Computed values

Calculations on the reaction Hf-O + HBr → Hf-Br + H-O of one molecule with one Hf-O bond in amorphous Hf2Si2O5N2 (at one 2.05 Å bond picked for a low transition state, with the attacked Hf bonded to 4 O and 1 N, and the leaving O to 1 Si and 1 Hf at an angle of 139° to the bond, in the product) with r2SCAN+rVV10 (remark: a learned potential made the glass; other bonds change too; the molecule splits at another bond first; the attacked bond doesn't fully break) yield a Bader charge of the attacked Hf of 2.58 e, a Bader charge of the leaving O of -1.48 e, a Bader charge of the molecule's Br of -0.69 e and a Bader charge of the transferred H of 0.68 e.
Calculations on the elementary step SiH3CH3* → SiH2CH3* + H* on the Co/Si-terminated CoSi(100) surface precovered by 1.3 iPr-amd nm⁻² (1.56 nm² cell, iPr-amd: N,N'-diisopropylacetamidinate) with r2SCAN+rVV10//rev-vdW-DF2 (remark: the same calculation in rev-vdW-DF2 missed its lab check on clean surfaces' barriers; the slab's lower magnetic state isn't used; the clean surface's cell may differ in width) yield an energy of the transition state less that on the clean surface, both relative to the gas of 0.06 eV.
With ωB97M-V//ωB97X-D3(BJ), we obtain for the gas-phase dissociative electron attachment e⁻ + W(vtms)(CO)4 → W(vtms)(CO)3⁻ (rearranged) + CO (vtms: vinyltrimethylsilane) (remark: not checked against measurements) a thermochemical threshold energy at 0 K of 0.03 eV.
With DFT (r2SCAN), we obtain for Th diffusion along the Σ11 (113)[1-10] symmetric tilt grain boundary in fcc Ir (remark: this method missed its lab check) an activation energy including any defect formation (along [1-10]) of 4.42 eV, an activation energy including any defect formation (along [33-2]) of 4.87 eV, an activation energy in the easiest direction minus the bulk's of 1.42 eV and an activation energy in the easiest direction minus the bulk's, plus the segregation energy of -1.51 eV.
Calculations on the P21/c monoclinic phase of Hf0.5Zr0.5O2 with Sc dopants on 12.5% of cation sites and Mo co-dopants on 6.25% (stress-free, one quasi-random Hf13Zr13Sc4Mo2O64 cell) with hybrid DFT (HSE06) (remark: not checked against measurements) yield a shortest edge of the pseudocubic cell of 5.118 Å, a middle edge of the pseudocubic cell of 5.165 Å and a longest edge of the pseudocubic cell of 5.301 Å.
With HSE06 on r2SCAN geometries, we obtain for Cd_Si at the 90° Shockley partial in Si (Fd-3m, no. 227) (Burgers vector 1/6⟨112⟩, line along ⟨110⟩, glide plane (111), core structure: glide set, with the single-period reconstruction, one defect per 15.4 Å of line) (remark: the same calculation in r2SCAN missed its lab check) a binding energy to the dislocation (positive if they attract, Fermi level at mid-gap, charge 0 at the core and -1 in the bulk) of 1.35 eV, a binding energy to the dislocation (positive if they attract, charge 0) of 1.46 eV, a binding energy to the dislocation (positive if they attract, charge -1) of 1.09 eV and a binding energy to the dislocation (positive if they attract, charge -2) of 1.00 eV.
Calculations on an O atom (bonded to 3 Ga; 2.29 Å from the defect) at interstitial H (charge -1; as a hydroxyl; nearest metals Ga at 2.4 Å, Ga at 2.5 Å, Ga at 2.8 Å, Ga at 3.0 Å and Ga at 3.0 Å) in non-crystalline Ga2O3 with DFT (r2SCAN) (remark: such values missed their lab check; a learned potential made the glass; metals trap two of the electrons; includes a lasting rearrangement of the glass) yield a quadrupole coupling C_Q of ¹⁷O of 5.89 MHz and a field-gradient asymmetry η of 0.35.
With r2SCAN ΔSCF on r2SCAN+rVV10 geometries, we obtain for a W atom (in F4W; bonded to 4 F, and to 2 O of the surface) of the adsorbed product of the step WF5* → WF4* + F* (earlier: WF6 dissociates at its bond to F) on clean monoclinic HfO2(-111) surface (coverage 0.76 per nm²) (remark: not checked against measurements; the product may have lower forms; less sure for a transition metal in a compound) an initial-state part of the W 4f7/2 shift (relative to W bonded to 6 F in gaseous WF6) of -2.50 eV.
Calculations on [CrF3(H2O)2]- in aqueous media (square pyramidal, quintet) with B3LYP-D4/C-PCM with 12 explicit outer waters yield a number of hydrogen bonds accepted from the outer waters of 7.
With PBEsol on r2SCAN+rVV10 geometries, we obtain for perovskite-type CaTiO3 in which strontium replaces 2 of the calcium atoms and hafnium replaces 2 of the titanium atoms in 8 formula units (one quasi-random cell, stress-free, space group Cc, pseudocubic axes a ≤ b ≤ c) (remark: not checked against measurements) a mean Born effective charge of Ti along a of 6.34 e, a mean Born effective charge of Ti along b of 6.34 e, a mean Born effective charge of Ti along c of 5.65 e, a mean Born effective charge of Hf along a of 6.30 e, a mean Born effective charge of Hf along b of 6.30 e and a mean Born effective charge of Hf along c of 5.64 e.
Calculations on InSb (space group F-43m) doped with 2.3×10²⁰ cm⁻³ C occupying 1.56% of the Sb sublattice (periodic array of neutral dopants, at the undoped r2SCAN+rVV10 lattice, no spin-orbit coupling) with LAK on r2SCAN geometries (remark: not checked against measurements) yield a shift on doping of the lowest level into which the conduction band edge splits of -0.132 eV, a spectral weight of the lowest level into which the conduction band edge splits of 86 %, a shift on doping of the second-lowest level into which the conduction band edge splits of 0.477 eV and a spectral weight of the second-lowest level into which the conduction band edge splits of 10 %.
Calculations on a N(O) center in C-type Sc2O3 (net spin 1 μB at charge +2 and 0 μB at charge +1) with hybrid DFT (HSE06) (remark: such energies were too low in their lab check) yield a vertical emission energy if radiative (electron capture at charge +2) of 2.52 eV, a vertical photoionization energy (electron release from charge +1) of 5.19 eV, a vertical emission energy if radiative (hole capture at charge +1) of 0.52 eV and a vertical photoionization energy (hole release from charge +2) of 3.19 eV.
With LAK on r2SCAN geometries, we obtain for an O atom (bonded to 3 Ga; 2.57 Å from the defect) at interstitial H (charge -1; as H on metal; nearest metals Ga at 1.5 Å, Zn at 2.1 Å, Ga at 2.7 Å, Zn at 2.9 Å and Ga at 3.1 Å) in amorphous gallium zinc oxide with an atomic Ga:Zn ratio of 1:1 (remark: such values missed their lab check; a learned potential made the glass; usually not the lowest form at this charge) a quadrupole coupling C_Q of ¹⁷O of 5.10 MHz.
With DFT (r2SCAN), we obtain for In_i in amorphous W50Si20N30 (relaxed from the largest voids, mean over sites) (remark: a learned potential made the glass) a Bader charge of In (at rest) of 0.47 e, a Bader volume of In (at rest) of 16.7 Å³, a magnetic moment of In (at rest) of 0 μB and a distance from In to its nearest atom (at rest) of 2.50 Å.
With PBEsol on HSE06 geometries, we obtain for the (Al(Sn) + Al(Sn)) complex in cassiterite (SnO2) (charge 0, spin 1, about C1 symmetry, nucleus: Al with 6 O at 1.87 to 2.17 Å, part of the defect, 2.17 Å from the atom with the most spin) (remark: not a gapped ground state in this method) a quadrupole coupling eQVzz/h of ²⁷Al of -3.37 MHz and a net spin on the atom (in its Voronoi cell) of -0.007 electrons.
With r2SCAN ΔSCF on r2SCAN+rVV10 geometries, we obtain for a Si atom (bonded to 4 Cl) of intact adsorbed SiCl4 on clean (10-10) surface of β-Si3N4 (coverage 0.76 per nm²) (remark: not checked against measurements; at best metastable, as a reacted form is lower; less sure, as electrons probably drifted into a level that the hole pulls down) a core-level Si 2p3/2 binding-energy shift (relative to Si bonded to 4 Cl in gaseous SiCl4) of -0.03 eV and a final-state (screening) part of the Si 2p3/2 shift (relative to Si bonded to 4 Cl in gaseous SiCl4) of -1.24 eV.